Relaxed structures from a DFT study of these cases:
- a 2-atom Bi cluster on β-Si3N4(10-10) with 4.5 NH2 and 4.5 NH per nm²
- a single Bi adatom on β-Si3N4(10-10) with 4.5 NH2 and 4.5 NH per nm²
- a 3-atom Bi cluster on β-Si3N4(10-10) with 4.5 NH2 and 4.5 NH per nm²
- a 4-atom Bi cluster on β-Si3N4(10-10) with 4.5 NH2 and 4.5 NH per nm²
- a 5-atom Bi cluster on β-Si3N4(10-10) with 4.5 NH2 and 4.5 NH per nm²
- a 6-atom Bi cluster on β-Si3N4(10-10) with 4.5 NH2 and 4.5 NH per nm²

They can include metastable forms and reference structures, such as a clean host or a free molecule. Learned potentials proposed many of the starting structures, and made any amorphous part.

A slab (BiH30N54Si36, net moment 1 μB), relaxed in r2SCAN+rVV10 with the first 48 atoms held:
121
Lattice="11.5584 0 0 -1.5723 11.451 0 0 0 27.6" pbc="T T F"
H 10.956 0.417 2
H 8.768 2.326 2
H 6.58 4.234 2
H 4.391 6.142 2
H 2.203 8.051 2
H 0.014 9.96 2
H 4.838 0.961 3.159
H 2.649 2.87 3.159
H 0.461 4.778 3.159
H 9.831 6.686 3.159
H 7.642 8.595 3.159
H 5.454 10.504 3.159
Si 10.872 0.317 3.477
Si 8.683 2.225 3.477
Si 6.495 4.134 3.477
Si 4.306 6.042 3.477
Si 2.118 7.951 3.477
Si -0.071 9.859 3.477
N 5.232 0.477 3.956
N 9.247 0.663 3.975
N 3.044 2.386 3.956
N 7.058 2.571 3.975
N 0.855 4.294 3.956
N 4.87 4.48 3.975
N 10.225 6.203 3.956
N 2.681 6.388 3.975
N 8.037 8.111 3.956
N 0.493 8.297 3.975
N 5.848 10.02 3.956
N 9.863 10.205 3.975
N 0.355 1.511 4.179
N 9.725 3.42 4.179
N 7.536 5.328 4.179
N 5.348 7.237 4.179
N 3.159 9.145 4.179
N 0.971 11.054 4.179
Si 1.998 1.186 4.629
Si -0.19 3.095 4.629
Si 9.18 5.004 4.629
Si 6.991 6.912 4.629
Si 4.803 8.82 4.629
Si 2.614 10.729 4.629
Si 6.138 1.516 4.997
Si 3.95 3.425 4.997
Si 1.761 5.333 4.997
Si -0.427 7.242 4.997
Si 8.943 9.15 4.997
Si 6.754 11.059 4.997
N 7.251 0.601 5.945
N 5.063 2.508 5.943
N 2.874 4.413 5.94
N 0.688 6.329 5.948
N 7.867 10.142 5.944
N 10.062 8.236 5.951
N 2.122 1.272 6.354
N -0.07 3.178 6.355
N 9.298 5.084 6.357
N 7.114 6.995 6.361
N 4.93 8.903 6.361
N 2.743 10.815 6.358
Si 3.25 0.366 7.305
Si 1.054 2.261 7.307
Si 10.426 4.169 7.31
Si 8.241 6.08 7.313
Si 6.056 7.993 7.313
Si 3.871 9.908 7.307
Si 7.382 0.742 7.671
Si 5.197 2.646 7.667
Si 3.004 4.538 7.661
Si 0.806 6.456 7.674
Si 10.185 8.371 7.68
Si 7.996 10.283 7.669
N 9.016 0.409 8.139
N 6.831 2.321 8.14
N 4.643 4.225 8.128
N 2.456 6.124 8.117
N 9.632 9.951 8.138
N 0.266 8.036 8.179
N 4.161 1.434 8.288
N 1.965 3.335 8.276
N -0.239 5.255 8.283
N 9.137 7.164 8.304
N 6.954 9.07 8.306
N 4.773 10.976 8.303
N 0.166 1.23 8.379
N 9.537 3.14 8.384
N 7.349 5.055 8.392
N 5.16 6.956 8.395
N 2.974 8.864 8.375
N 0.785 10.783 8.372
Si 3.52 7.284 8.794
Si 1.339 9.216 8.842
Si 10.095 1.562 8.853
Si 7.907 3.473 8.858
Si 5.713 5.368 8.852
Si -0.85 11.105 8.852
H 5.119 10.543 9.149
H 4.404 1.078 9.201
H 2.144 3.048 9.229
H 9.435 6.763 9.183
H 7.301 8.64 9.153
H -0.083 5.002 9.254
N 5.607 5.108 10.54
N 10.041 1.286 10.558
N 7.862 3.197 10.563
N 3.334 7.099 10.572
N 1.382 9.056 10.575
N -0.913 10.819 10.55
H 9.134 1.526 10.948
H 2.724 7.881 10.883
H 9.732 11.047 10.932
H 6.958 3.424 10.961
H 4.731 4.818 10.979
H 0.466 8.936 10.992
H 1.798 9.869 11.017
H 10.751 1.784 11.081
H 8.572 3.7 11.084
H 4.225 7.089 11.055
H -0.215 11.31 11.096
H 6.218 5.587 11.185
Bi 2.063 5.3 11.463

A slab (BiH30N54Si36, net moment 3 μB), relaxed in r2SCAN+rVV10 with the first 48 atoms held:
121
Lattice="11.5584 0 0 -1.5723 11.451 0 0 0 27.6" pbc="T T F"
H 10.956 0.417 2
H 8.768 2.326 2
H 6.58 4.234 2
H 4.391 6.142 2
H 2.203 8.051 2
H 0.014 9.96 2
H 4.838 0.961 3.159
H 2.649 2.87 3.159
H 0.461 4.778 3.159
H 9.831 6.686 3.159
H 7.642 8.595 3.159
H 5.454 10.504 3.159
Si 10.872 0.317 3.477
Si 8.683 2.225 3.477
Si 6.495 4.134 3.477
Si 4.306 6.042 3.477
Si 2.118 7.951 3.477
Si -0.071 9.859 3.477
N 5.232 0.477 3.956
N 9.247 0.663 3.975
N 3.044 2.386 3.956
N 7.058 2.571 3.975
N 0.855 4.294 3.956
N 4.87 4.48 3.975
N 10.225 6.203 3.956
N 2.681 6.388 3.975
N 8.037 8.111 3.956
N 0.493 8.297 3.975
N 5.848 10.02 3.956
N 9.863 10.205 3.975
N 0.355 1.511 4.179
N 9.725 3.42 4.179
N 7.536 5.328 4.179
N 5.348 7.237 4.179
N 3.159 9.145 4.179
N 0.971 11.054 4.179
Si 1.998 1.186 4.629
Si -0.19 3.095 4.629
Si 9.18 5.004 4.629
Si 6.991 6.912 4.629
Si 4.803 8.82 4.629
Si 2.614 10.729 4.629
Si 6.138 1.516 4.997
Si 3.95 3.425 4.997
Si 1.761 5.333 4.997
Si -0.427 7.242 4.997
Si 8.943 9.15 4.997
Si 6.754 11.059 4.997
N 7.25 0.599 5.946
N 5.061 2.508 5.945
N 2.873 4.416 5.946
N 0.687 6.328 5.944
N 10.055 8.233 5.946
N 7.866 10.141 5.946
N 2.126 1.268 6.358
N -0.063 3.174 6.357
N 9.306 5.084 6.357
N 7.117 6.991 6.357
N 4.931 8.9 6.358
N 2.743 10.81 6.358
Si 3.241 0.343 7.309
Si 1.052 2.251 7.309
Si 10.419 4.157 7.307
Si 8.231 6.066 7.308
Si 6.045 7.976 7.309
Si 3.857 9.885 7.309
Si 7.37 0.725 7.672
Si 5.181 2.634 7.672
Si 2.994 4.541 7.672
Si 0.805 6.45 7.67
Si 10.174 8.358 7.672
Si 7.985 10.267 7.672
N 9.002 0.391 8.148
N 6.814 2.3 8.146
N 4.626 4.209 8.147
N 2.437 6.116 8.147
N 0.248 8.023 8.151
N 9.618 9.932 8.15
N 4.142 1.418 8.306
N 1.953 3.327 8.306
N -0.228 5.228 8.301
N 9.134 7.143 8.299
N 6.945 9.052 8.307
N 4.757 10.961 8.306
N 0.159 1.21 8.369
N 9.528 3.118 8.368
N 7.34 5.027 8.37
N 5.151 6.935 8.37
N 2.963 8.842 8.367
N 0.774 10.752 8.367
Si 10.087 1.544 8.848
Si 7.899 3.452 8.85
Si 5.711 5.361 8.849
Si 3.522 7.268 8.846
Si 1.335 9.179 8.845
Si -0.856 11.087 8.844
H 4.518 0.966 9.13
H 2.327 2.876 9.131
H 0.179 4.748 9.095
H 9.476 6.71 9.149
H 7.316 8.603 9.133
H 5.133 10.509 9.13
N 10.044 1.287 10.557
N 7.853 3.188 10.556
N 5.668 5.102 10.556
N 3.473 7.011 10.555
N 1.287 8.935 10.559
N -0.899 10.831 10.555
H 9.137 1.524 10.946
H 6.947 3.42 10.95
H 0.394 9.232 10.945
H 9.747 11.056 10.941
H 4.766 5.342 10.955
H 2.567 7.24 10.951
H 10.75 1.803 11.07
H 8.563 3.695 11.074
H 6.389 5.592 11.072
H 4.185 7.512 11.073
H 2.025 9.412 11.063
H -0.205 11.365 11.066
Bi -0.687 6.072 11.81

A slab (BiH30N54Si36, net moment 3 μB), relaxed in PBEsol with the first 48 atoms held:
121
Lattice="11.5584 0 0 -1.5723 11.451 0 0 0 27.6" pbc="T T F"
H 10.956 0.417 2
H 8.768 2.326 2
H 6.58 4.234 2
H 4.391 6.142 2
H 2.203 8.051 2
H 0.014 9.96 2
H 4.838 0.961 3.159
H 2.649 2.87 3.159
H 0.461 4.778 3.159
H 9.831 6.686 3.159
H 7.642 8.595 3.159
H 5.454 10.504 3.159
Si 10.872 0.317 3.477
Si 8.683 2.225 3.477
Si 6.495 4.134 3.477
Si 4.306 6.042 3.477
Si 2.118 7.951 3.477
Si -0.071 9.859 3.477
N 5.232 0.477 3.956
N 9.247 0.663 3.975
N 3.044 2.386 3.956
N 7.058 2.571 3.975
N 0.855 4.294 3.956
N 4.87 4.48 3.975
N 10.225 6.203 3.956
N 2.681 6.388 3.975
N 8.037 8.111 3.956
N 0.493 8.297 3.975
N 5.848 10.02 3.956
N 9.863 10.205 3.975
N 0.355 1.511 4.179
N 9.725 3.42 4.179
N 7.536 5.328 4.179
N 5.348 7.237 4.179
N 3.159 9.145 4.179
N 0.971 11.054 4.179
Si 1.998 1.186 4.629
Si -0.19 3.095 4.629
Si 9.18 5.004 4.629
Si 6.991 6.912 4.629
Si 4.803 8.82 4.629
Si 2.614 10.729 4.629
Si 6.138 1.516 4.997
Si 3.95 3.425 4.997
Si 1.761 5.333 4.997
Si -0.427 7.242 4.997
Si 8.943 9.15 4.997
Si 6.754 11.059 4.997
N 0.689 6.33 5.95
N 7.253 0.603 5.951
N 5.064 2.511 5.951
N 2.876 4.42 5.951
N 10.058 8.236 5.951
N 7.87 10.145 5.951
N 2.131 1.269 6.365
N -0.058 3.179 6.365
N 9.311 5.088 6.364
N 7.121 6.994 6.365
N 4.933 8.903 6.365
N 2.746 10.812 6.365
Si 3.245 0.346 7.323
Si 1.057 2.254 7.322
Si 10.423 4.162 7.321
Si 8.235 6.069 7.322
Si 6.048 7.98 7.323
Si 3.861 9.889 7.323
Si 7.371 0.727 7.684
Si 5.184 2.634 7.684
Si 2.996 4.542 7.682
Si 0.807 6.451 7.682
Si 10.175 8.359 7.683
Si 7.987 10.268 7.684
N 9.004 0.39 8.166
N 6.816 2.3 8.167
N 4.628 4.209 8.164
N 2.44 6.117 8.162
N 0.25 8.024 8.164
N 9.62 9.932 8.168
N 4.148 1.415 8.339
N 1.96 3.323 8.339
N -0.216 5.22 8.338
N 9.14 7.14 8.331
N 6.95 9.05 8.338
N 4.763 10.958 8.339
N 0.163 1.212 8.388
N 9.531 3.118 8.385
N 7.344 5.029 8.39
N 5.156 6.937 8.391
N 2.967 8.846 8.392
N 0.779 10.754 8.39
Si 10.09 1.545 8.875
Si 7.903 3.453 8.879
Si 5.714 5.361 8.877
Si 3.525 7.269 8.874
Si 1.336 9.177 8.873
Si -0.853 11.088 8.873
H 0.289 4.673 9.045
H 4.616 0.896 9.09
H 2.426 2.805 9.09
H 9.569 6.646 9.124
H 7.412 8.534 9.095
H 5.232 10.439 9.089
N 10.034 1.289 10.591
N 7.854 3.198 10.593
N 5.658 5.102 10.592
N 3.463 7.011 10.589
N 1.258 8.927 10.593
N -0.907 10.837 10.591
H 0.346 9.26 10.947
H 9.107 1.559 10.954
H 6.929 3.462 10.965
H 4.737 5.374 10.965
H 2.536 7.261 10.962
H 9.721 11.096 10.953
H 10.734 1.837 11.099
H 8.563 3.738 11.101
H 6.376 5.621 11.104
H 4.168 7.541 11.108
H 1.995 9.419 11.105
H -0.215 11.399 11.096
Bi -0.649 6.051 11.793

A slab (BiH30N54Si36, net moment 3 μB), relaxed in rev-vdW-DF2 with the first 48 atoms held:
121
Lattice="11.5584 0 0 -1.5723 11.451 0 0 0 27.6" pbc="T T F"
H 10.956 0.417 2
H 8.768 2.326 2
H 6.58 4.234 2
H 4.391 6.142 2
H 2.203 8.051 2
H 0.014 9.96 2
H 4.838 0.961 3.159
H 2.649 2.87 3.159
H 0.461 4.778 3.159
H 9.831 6.686 3.159
H 7.642 8.595 3.159
H 5.454 10.504 3.159
Si 10.872 0.317 3.477
Si 8.683 2.225 3.477
Si 6.495 4.134 3.477
Si 4.306 6.042 3.477
Si 2.118 7.951 3.477
Si -0.071 9.859 3.477
N 5.232 0.477 3.956
N 9.247 0.663 3.975
N 3.044 2.386 3.956
N 7.058 2.571 3.975
N 0.855 4.294 3.956
N 4.87 4.48 3.975
N 10.225 6.203 3.956
N 2.681 6.388 3.975
N 8.037 8.111 3.956
N 0.493 8.297 3.975
N 5.848 10.02 3.956
N 9.863 10.205 3.975
N 0.355 1.511 4.179
N 9.725 3.42 4.179
N 7.536 5.328 4.179
N 5.348 7.237 4.179
N 3.159 9.145 4.179
N 0.971 11.054 4.179
Si 1.998 1.186 4.629
Si -0.19 3.095 4.629
Si 9.18 5.004 4.629
Si 6.991 6.912 4.629
Si 4.803 8.82 4.629
Si 2.614 10.729 4.629
Si 6.138 1.516 4.997
Si 3.95 3.425 4.997
Si 1.761 5.333 4.997
Si -0.427 7.242 4.997
Si 8.943 9.15 4.997
Si 6.754 11.059 4.997
N 7.251 0.6 5.955
N 5.062 2.509 5.955
N 2.874 4.417 5.955
N 0.688 6.328 5.954
N 10.056 8.234 5.956
N 7.867 10.142 5.956
N 2.127 1.269 6.369
N -0.063 3.175 6.368
N 9.306 5.085 6.368
N 7.117 6.991 6.368
N 4.931 8.901 6.369
N 2.743 10.81 6.369
Si 3.25 0.354 7.33
Si 1.061 2.262 7.331
Si 10.428 4.168 7.329
Si 8.241 6.077 7.33
Si 6.054 7.987 7.331
Si 3.867 9.896 7.33
Si 7.385 0.741 7.688
Si 5.197 2.649 7.688
Si 3.009 4.557 7.688
Si 0.82 6.466 7.686
Si 10.189 8.373 7.688
Si 8 10.282 7.688
N 9.023 0.412 8.163
N 6.835 2.322 8.162
N 4.647 4.231 8.162
N 2.458 6.138 8.162
N 0.269 8.045 8.166
N 9.638 9.953 8.165
N 4.153 1.434 8.333
N 1.964 3.343 8.333
N -0.217 5.244 8.328
N 9.145 7.159 8.326
N 6.956 9.068 8.333
N 4.768 10.977 8.333
N 0.18 1.233 8.425
N 9.549 3.141 8.424
N 7.362 5.05 8.427
N 5.173 6.958 8.426
N 2.984 8.865 8.423
N 0.795 10.775 8.424
Si 10.102 1.559 8.899
Si 7.914 3.466 8.9
Si 5.726 5.375 8.899
Si 3.537 7.283 8.896
Si 1.35 9.194 8.895
Si -0.841 11.101 8.895
H 0.182 4.765 9.136
H 4.521 0.983 9.171
H 2.331 2.893 9.173
H 9.48 6.727 9.191
H 7.32 8.62 9.175
H 5.137 10.526 9.172
N 10.032 1.272 10.613
N 7.841 3.173 10.612
N 5.656 5.088 10.613
N 3.461 6.996 10.611
N 1.275 8.921 10.615
N -0.911 10.816 10.612
H 9.106 1.507 10.987
H 6.916 3.403 10.991
H 4.735 5.325 10.996
H 2.537 7.223 10.992
H 0.364 9.215 10.986
H 9.716 11.039 10.983
H 10.729 1.795 11.148
H 2.005 9.404 11.142
H -0.226 11.357 11.145
H 8.543 3.687 11.152
H 6.368 5.585 11.151
H 4.164 7.504 11.152
Bi -0.708 6.059 11.868

A slab (Bi2H30N54Si36), relaxed in r2SCAN+rVV10 with the first 48 atoms held:
122
Lattice="11.5584 0 0 -1.5723 11.451 0 0 0 27.6" pbc="T T F"
H 10.956 0.417 2
H 8.768 2.326 2
H 6.58 4.234 2
H 4.391 6.142 2
H 2.203 8.051 2
H 0.014 9.96 2
H 4.838 0.961 3.159
H 2.649 2.87 3.159
H 0.461 4.778 3.159
H 9.831 6.686 3.159
H 7.642 8.595 3.159
H 5.454 10.504 3.159
Si 10.872 0.317 3.477
Si 8.683 2.225 3.477
Si 6.495 4.134 3.477
Si 4.306 6.042 3.477
Si 2.118 7.951 3.477
Si -0.071 9.859 3.477
N 5.232 0.477 3.956
N 9.247 0.663 3.975
N 3.044 2.386 3.956
N 7.058 2.571 3.975
N 0.855 4.294 3.956
N 4.87 4.48 3.975
N 10.225 6.203 3.956
N 2.681 6.388 3.975
N 8.037 8.111 3.956
N 0.493 8.297 3.975
N 5.848 10.02 3.956
N 9.863 10.205 3.975
N 0.355 1.511 4.179
N 9.725 3.42 4.179
N 7.536 5.328 4.179
N 5.348 7.237 4.179
N 3.159 9.145 4.179
N 0.971 11.054 4.179
Si 1.998 1.186 4.629
Si -0.19 3.095 4.629
Si 9.18 5.004 4.629
Si 6.991 6.912 4.629
Si 4.803 8.82 4.629
Si 2.614 10.729 4.629
Si 6.138 1.516 4.997
Si 3.95 3.425 4.997
Si 1.761 5.333 4.997
Si -0.427 7.242 4.997
Si 8.943 9.15 4.997
Si 6.754 11.059 4.997
N 7.25 0.599 5.945
N 5.061 2.509 5.946
N 2.878 4.422 5.944
N 0.687 6.327 5.945
N 10.056 8.233 5.948
N 7.867 10.142 5.946
N 2.124 1.268 6.36
N -0.065 3.175 6.358
N 9.297 5.077 6.356
N 7.116 6.989 6.359
N 4.929 8.9 6.359
N 2.742 10.81 6.359
Si 3.238 0.341 7.309
Si 1.045 2.251 7.311
Si 10.415 4.155 7.307
Si 8.231 6.064 7.31
Si 6.045 7.976 7.31
Si 3.857 9.885 7.31
Si 7.37 0.724 7.672
Si 5.183 2.632 7.671
Si 2.992 4.54 7.67
Si 0.801 6.448 7.672
Si 10.172 8.356 7.677
Si 7.985 10.267 7.673
N 9.001 0.39 8.148
N 6.814 2.299 8.145
N 4.624 4.205 8.154
N 2.435 6.112 8.151
N 0.247 8.02 8.159
N 9.617 9.931 8.153
N 4.14 1.417 8.312
N 1.975 3.306 8.317
N -0.234 5.23 8.28
N 9.128 7.143 8.307
N 6.942 9.054 8.308
N 4.754 10.963 8.309
N 0.154 1.208 8.366
N 9.527 3.118 8.375
N 7.339 5.024 8.372
N 5.15 6.933 8.368
N 2.961 8.842 8.369
N 0.772 10.751 8.366
Si 5.712 5.36 8.848
Si 3.521 7.268 8.84
Si 1.331 9.179 8.848
Si 10.085 1.542 8.854
Si 7.898 3.449 8.854
Si -0.857 11.087 8.851
H 2.488 2.75 8.994
H 4.544 0.944 9.112
H 7.313 8.605 9.136
H 5.133 10.509 9.131
H -0.006 4.882 9.204
H 9.469 6.714 9.158
N 10.033 1.27 10.559
N 7.841 3.175 10.557
N 5.675 5.115 10.559
N 3.462 7.022 10.559
N 1.294 8.933 10.56
N -0.896 10.835 10.56
H 9.11 1.454 10.939
H 2.569 7.34 10.935
H 0.38 9.148 10.949
H 6.944 3.427 10.959
H 4.781 5.357 10.971
H 9.761 11.096 10.951
H 10.697 1.831 11.083
H 8.576 3.631 11.086
H 6.407 5.598 11.067
H 4.202 7.491 11.069
H 1.983 9.475 11.07
H -0.178 11.342 11.067
Bi 1.804 4.261 11.605
Bi -0.542 5.349 12.211

A slab (Bi2H30N54Si36), relaxed in r2SCAN+rVV10 with the first 48 atoms held:
122
Lattice="11.5584 0 0 -1.5723 11.451 0 0 0 27.6" pbc="T T F"
H 10.956 0.417 2
H 8.768 2.326 2
H 6.58 4.234 2
H 4.391 6.142 2
H 2.203 8.051 2
H 0.014 9.96 2
H 4.838 0.961 3.159
H 2.649 2.87 3.159
H 0.461 4.778 3.159
H 9.831 6.686 3.159
H 7.642 8.595 3.159
H 5.454 10.504 3.159
Si 10.872 0.317 3.477
Si 8.683 2.225 3.477
Si 6.495 4.134 3.477
Si 4.306 6.042 3.477
Si 2.118 7.951 3.477
Si -0.071 9.859 3.477
N 5.232 0.477 3.956
N 9.247 0.663 3.975
N 3.044 2.386 3.956
N 7.058 2.571 3.975
N 0.855 4.294 3.956
N 4.87 4.48 3.975
N 10.225 6.203 3.956
N 2.681 6.388 3.975
N 8.037 8.111 3.956
N 0.493 8.297 3.975
N 5.848 10.02 3.956
N 9.863 10.205 3.975
N 0.355 1.511 4.179
N 9.725 3.42 4.179
N 7.536 5.328 4.179
N 5.348 7.237 4.179
N 3.159 9.145 4.179
N 0.971 11.054 4.179
Si 1.998 1.186 4.629
Si -0.19 3.095 4.629
Si 9.18 5.004 4.629
Si 6.991 6.912 4.629
Si 4.803 8.82 4.629
Si 2.614 10.729 4.629
Si 6.138 1.516 4.997
Si 3.95 3.425 4.997
Si 1.761 5.333 4.997
Si -0.427 7.242 4.997
Si 8.943 9.15 4.997
Si 6.754 11.059 4.997
N 7.25 0.599 5.945
N 5.061 2.508 5.945
N 2.873 4.417 5.946
N 0.689 6.33 5.945
N 10.057 8.235 5.947
N 7.867 10.142 5.946
N 2.125 1.267 6.358
N -0.064 3.174 6.359
N 9.305 5.084 6.358
N 7.115 6.989 6.358
N 4.929 8.899 6.358
N 2.74 10.808 6.358
Si 3.24 0.343 7.308
Si 1.049 2.248 7.309
Si 10.414 4.155 7.308
Si 8.228 6.063 7.31
Si 6.043 7.973 7.31
Si 3.856 9.885 7.308
Si 7.368 0.722 7.673
Si 5.179 2.631 7.672
Si 2.993 4.539 7.673
Si 0.803 6.448 7.672
Si 10.172 8.356 7.675
Si 7.983 10.264 7.674
N 6.811 2.296 8.144
N 9 0.386 8.151
N 4.624 4.204 8.15
N 2.433 6.111 8.154
N 0.245 8.018 8.16
N 9.616 9.928 8.154
N 4.136 1.419 8.308
N 1.949 3.326 8.311
N -0.223 5.217 8.312
N 9.137 7.136 8.299
N 6.943 9.048 8.307
N 4.754 10.959 8.308
N 0.155 1.207 8.366
N 9.523 3.113 8.365
N 7.338 5.024 8.372
N 5.149 6.931 8.368
N 2.96 8.839 8.362
N 0.77 10.749 8.361
Si 3.521 7.267 8.845
Si 1.335 9.18 8.843
Si -0.858 11.086 8.846
Si 10.084 1.542 8.851
Si 7.895 3.446 8.851
Si 5.709 5.357 8.851
H 0.266 4.675 9.018
H 4.51 0.968 9.134
H 2.334 2.866 9.127
H 7.304 8.606 9.143
H 5.127 10.509 9.135
H 9.472 6.705 9.152
N 10.041 1.284 10.559
N 7.841 3.174 10.553
N 5.663 5.1 10.558
N 3.476 7.021 10.556
N 1.301 8.958 10.562
N -0.898 10.835 10.558
H 9.127 1.512 10.941
H 6.931 3.399 10.943
H 0.409 9.261 10.948
H 9.747 11.07 10.94
H 4.763 5.337 10.962
H 2.58 7.284 10.956
H 10.728 1.83 11.07
H 8.545 3.685 11.076
H 6.391 5.573 11.08
H 4.206 7.504 11.067
H 2.04 9.45 11.051
H -0.207 11.38 11.063
Bi -0.462 6.048 11.653
Bi 10.264 4.471 13.633

A slab (Bi2H30N54Si36), relaxed in r2SCAN+rVV10 with the first 48 atoms held:
122
Lattice="11.5584 0 0 -1.5723 11.451 0 0 0 27.6" pbc="T T F"
H 10.956 0.417 2
H 8.768 2.326 2
H 6.58 4.234 2
H 4.391 6.142 2
H 2.203 8.051 2
H 0.014 9.96 2
H 4.838 0.961 3.159
H 2.649 2.87 3.159
H 0.461 4.778 3.159
H 9.831 6.686 3.159
H 7.642 8.595 3.159
H 5.454 10.504 3.159
Si 10.872 0.317 3.477
Si 8.683 2.225 3.477
Si 6.495 4.134 3.477
Si 4.306 6.042 3.477
Si 2.118 7.951 3.477
Si -0.071 9.859 3.477
N 5.232 0.477 3.956
N 9.247 0.663 3.975
N 3.044 2.386 3.956
N 7.058 2.571 3.975
N 0.855 4.294 3.956
N 4.87 4.48 3.975
N 10.225 6.203 3.956
N 2.681 6.388 3.975
N 8.037 8.111 3.956
N 0.493 8.297 3.975
N 5.848 10.02 3.956
N 9.863 10.205 3.975
N 0.355 1.511 4.179
N 9.725 3.42 4.179
N 7.536 5.328 4.179
N 5.348 7.237 4.179
N 3.159 9.145 4.179
N 0.971 11.054 4.179
Si 1.998 1.186 4.629
Si -0.19 3.095 4.629
Si 9.18 5.004 4.629
Si 6.991 6.912 4.629
Si 4.803 8.82 4.629
Si 2.614 10.729 4.629
Si 6.138 1.516 4.997
Si 3.95 3.425 4.997
Si 1.761 5.333 4.997
Si -0.427 7.242 4.997
Si 8.943 9.15 4.997
Si 6.754 11.059 4.997
N 7.25 0.598 5.945
N 5.06 2.507 5.945
N 2.873 4.417 5.947
N 0.689 6.331 5.945
N 10.057 8.235 5.947
N 7.868 10.143 5.946
N 2.124 1.267 6.358
N -0.065 3.173 6.358
N 9.305 5.084 6.358
N 7.116 6.989 6.358
N 4.929 8.899 6.358
N 2.741 10.809 6.358
Si 3.24 0.343 7.309
Si 1.049 2.248 7.309
Si 10.414 4.155 7.306
Si 8.229 6.064 7.31
Si 6.044 7.974 7.31
Si 3.857 9.885 7.308
Si 7.368 0.722 7.673
Si 5.18 2.632 7.671
Si 2.994 4.539 7.673
Si 0.803 6.448 7.671
Si 10.172 8.356 7.675
Si 7.983 10.265 7.674
N 6.811 2.296 8.143
N 9.001 0.388 8.151
N 4.624 4.205 8.152
N 2.434 6.112 8.155
N 0.246 8.019 8.16
N 9.616 9.929 8.153
N 4.136 1.42 8.307
N 1.949 3.326 8.311
N -0.224 5.218 8.309
N 9.138 7.136 8.302
N 6.944 9.049 8.307
N 4.754 10.96 8.307
N 0.155 1.208 8.366
N 9.523 3.114 8.364
N 7.339 5.024 8.371
N 5.15 6.932 8.368
N 2.961 8.841 8.365
N 0.771 10.75 8.364
Si 7.895 3.446 8.849
Si 3.522 7.268 8.845
Si 1.334 9.18 8.844
Si -0.858 11.086 8.846
Si 10.085 1.543 8.852
Si 5.711 5.359 8.852
H 0.261 4.679 9.019
H 4.501 0.976 9.14
H 2.332 2.868 9.128
H 7.303 8.608 9.144
H 5.119 10.516 9.14
H 9.471 6.705 9.155
N 10.042 1.288 10.56
N 7.84 3.169 10.551
N 5.668 5.104 10.559
N 3.482 7.026 10.557
N 1.292 8.953 10.563
N -0.901 10.835 10.558
H 9.13 1.521 10.944
H 6.929 3.391 10.941
H 0.399 9.257 10.944
H 9.744 11.065 10.941
H 4.772 5.352 10.966
H 2.585 7.286 10.955
H 10.735 1.823 11.073
H 8.541 3.686 11.074
H 6.403 5.573 11.075
H 4.208 7.518 11.064
H 2.027 9.445 11.059
H -0.211 11.377 11.066
Bi -0.253 5.966 11.675
Bi 9.743 5.064 13.634
